First-principles data

formula & system & method & remark & ¹⁷O C_Q [MHz] & asymmetry ηQ of the quadrupole coupling tensor \\
\hline
amorphous InGaZnO₄ (a-InGaZnO₄) & O atom (bonded to 1 In, 1 Ga and 1 Zn; to 2 In, 1 Ga and 1 Zn without the defect; 2.54 Å from the defect) at an O vacancy holding two H (charge +2; as one H on metal and a hydroxyl; the missing O was bonded to 2 In and 1 Zn; nearest metals In at 2.0 Å, In at 2.3 Å, Zn at 2.7 Å, Ga at 3.4 Å and Ga at 3.6 Å) & r²SCAN & such values missed their lab check; a learned potential made the glass; the structure isn't a minimum in HSE06 & 3.93 & 0.26 \\